Calculated properties

[HSEsol] AlCu2Zr5 (space group I4/mmm), (100) face, 6.4 Å thick film: calculated band gap = 0.00 eV
[hybrid DFT (HSE06)] B2V3 (space group P4/mbm), (101) face, 9.2 Å thick film: calculated band gap = 0.00 eV; vs measured: bulk B2V3 (P4/mbm): band gap = 0 eV (metallic, no gap)
[hybrid DFT (HSE06)] trirutile-type Bi2MgO6: calculated band gap = 1.21 eV; vs measured: optical gap = 1.8 eV (diffuse reflectance)
[hybrid DFT (HSE06)] CdEuSn (space group P63mc): calculated band gap = 0.00 eV